Calculated properties

Q: What does PBE0-D3(BJ)/SMD//B3LYP-D4 with 12 explicit outer waters give for the reaction [Co(C2H7O7P2)(H2O)4]⁺(aq) ⇌ [Co(C2H6O7P2)(H2O)4](aq) + H⁺(aq) (ligand, in any protonation state: 1-hydroxyethane-1,1-diphosphonate) (remark: the same calculation in ωB97M-V/SMD missed its lab check; the method's mean absolute error on like measurements is 2.2 log units)?
A: The pKa at 25 °C is -1.2.